First-principles data

We ran PBEsol ΔSCF on r2SCAN+rVV10 geometries on a Cl atom (bonded to Si of the surface; one of 2 alike) of reacted SnCl4 (split into Cl2Sn (on Ni and Si) and 2 × Cl (on Si)) on clean NiSi(010) slab (Miller indices referred to the Pnma cell with b shortest) (adsorbed at an areal density of 0.89/nm²) (remark: its lab check passed, but had no case like this; the thin slab distorts; the surface is metastable, as it has a lower form; other products may be lower) and found that its Cl 2p3/2 XPS peak position on a Fermi-referenced binding-energy scale calibrated with one measured line is 198.76 eV. We ran PBEsol ΔSCF on r2SCAN+rVV10 geometries on a Cl atom (bonded to Si, and to Ru of the surface; one of 2 alike) of intact adsorbed SiMe2Cl2 on pristine RuAl(110) (adsorbed at an areal density of 1.00/nm²) (remark: its lab check passed, but had no case like this; at best metastable, as a reacted form is lower) and found that its Cl 2p3/2 XPS peak position on a Fermi-referenced binding-energy scale calibrated with one measured line is 200.37 eV. When a Cl atom (bonded to 3 Ru of the surface; one of 2 alike) of reacted Si2Cl6 (split into Cl4Si2 (on O and Ru) and 2 × Cl (on Ru)) on Ru(0001) with one hcp-bound O atom per four top-layer Ru atoms (2×2 periodicity) (adsorbed at an areal density of 0.99/nm²) is calculated with r2SCAN ΔSCF on r2SCAN+rVV10 geometries (remark: its lab check passed, but had no case like this; other products may be lower), the Cl 2p3/2 XPS peak position on a Fermi-referenced binding-energy scale calibrated with one measured line is 198.53 eV. We ran HSE06 ΔSCF on r2SCAN+rVV10 geometries on a Cl atom (bonded to Al of the surface) of reacted HCl (split into Cl (on Al) and H (on N)) on pristine AlN(10-10) (adsorbed at an areal density of 1.08/nm²) (remark: its lab check passed, but had no case like this; other products may be lower) and found that its binding energy E_b of the chlorine 2p3/2 level with respect to the vacuum level of the surface without adsorbates (calibrated to one measured line) is 203.32 eV. When a Cl atom (in C3H7Cl2Si; bonded to Si; accepting an H bond from O; one of 2 alike) of reacted Si(nPr)Cl3 (split into C3H7Cl2Si (on O) and Cl (on Si)) on dried amorphous SiO2 substrate with exposed, strained silicon sites and 1.4 × 10¹⁴ free OH groups per cm² (adsorbed at an areal density of 0.69/nm²) is calculated with PBEsol ΔSCF on r2SCAN+rVV10 geometries (remark: its lab check passed, but had no case like this; one small patch, and a learned potential made the glass; the surface is metastable, as it has a lower form; other products may be lower), the binding energy E_b of the chlorine 2p3/2 level with respect to the vacuum level of the surface without adsorbates (calibrated to one measured line) is 205.70 eV. We ran HSE06 ΔSCF on r2SCAN+rVV10 geometries on a Cl atom (bonded to B, and to Hf of the surface; one of 2 alike) of intact adsorbed BCl3 on clean monoclinic HfO2(-111) slab (adsorbed at an areal density of 0.76/nm²) (remark: its lab check passed, but had no case like this) and found that its binding energy E_b of the chlorine 2p3/2 level with respect to the vacuum level of the surface without adsorbates (calibrated to one measured line) is 204.20 eV. We ran RPBE ΔSCF on r2SCAN+rVV10 geometries on a Cl atom (in Cl3Hf; bonded to Hf; accepting an H bond from N; one of 3 alike) of the adsorbed product of the step N-H* + HfCl4 → N-HfCl3* + HCl on TiN(111), with a full layer of NH in the places of the next N (coverage 1.08 per nm²) (remark: its lab check passed, but had no case like this; an idealized termination; the product may have lower forms) and found that its Cl 2p3/2 XPS peak position on a Fermi-referenced binding-energy scale calibrated with one measured line is 198.53 eV. We ran PBEsol ΔSCF on r2SCAN+rVV10 geometries on a Cl atom (bonded to Ga of the surface) of reacted BCl3 (split into BCl2 (on O and Zn) and Cl (on Ga)) on bare, unpassivated amorphous InGaZnO4 (adsorbed at an areal density of 0.86/nm²) (remark: its lab check passed, but had no case like this; one small patch, and a learned potential made the glass; other products may be lower) and found that its binding energy E_b of the chlorine 2p3/2 level with respect to the vacuum level of the surface without adsorbates (calibrated to one measured line) is 204.68 eV. When a Cl atom (bonded to 3 F) of intact adsorbed ClF3 on amorphous Al2O3 with 7.2 OH groups/nm² (adsorbed at an areal density of 0.90/nm²) is calculated with PBEsol ΔSCF on r2SCAN+rVV10 geometries (remark: its lab check passed, but had no case like this; one small patch, and a learned potential made the glass; the surface is metastable, as it has a lower form; at best metastable, as a reacted form is lower; less sure, as electrons probably drifted into a level that the hole pulls down; functionals disagree widely), the binding energy E_b of the chlorine 2p3/2 level with respect to the vacuum level of the surface without adsorbates (calibrated to one measured line) is 209.10 eV. We ran r2SCAN ΔSCF on r2SCAN+rVV10 geometries on a Cl atom (bonded to Ta) of intact adsorbed TaCl5 on uncovered (111) face of iridium (adsorbed at an areal density of 0.98/nm²) (remark: its lab check passed, but had no case like this; a charge-transfer final state, so the main line may lie higher) and found that its Cl 2p3/2 XPS peak position on a Fermi-referenced binding-energy scale calibrated with one measured line is 197.89 eV. When a Cl atom (in Cl4Ta; bonded to Ta; one of 2 alike) of reacted TaCl5 (split into Cl4Ta (on Mo and O) and Cl (on Mo)) on Mo(110) slab with a p(2×1) array of O adatoms in threefold-coordinated hollows (½ monolayer) (adsorbed at an areal density of 0.89/nm²) is calculated with PBEsol ΔSCF on r2SCAN+rVV10 geometries (remark: its lab check passed, but had no case like this; other products may be lower), the Cl 2p3/2 XPS peak position on a Fermi-referenced binding-energy scale calibrated with one measured line is 198.49 eV. When a Cl atom (bonded to 3 Cu of the surface; one of 2 alike) of reacted CCl4 (split into CCl2 (on Cu) and 2 × Cl (on Cu)) on uncovered (111) face of copper (adsorbed at an areal density of 1.14/nm²) is calculated with RPBE ΔSCF on r2SCAN+rVV10 geometries (remark: its lab check passed, but had no case like this; other products may be lower), the Cl 2p3/2 XPS peak position on a Fermi-referenced binding-energy scale calibrated with one measured line is 198.37 eV.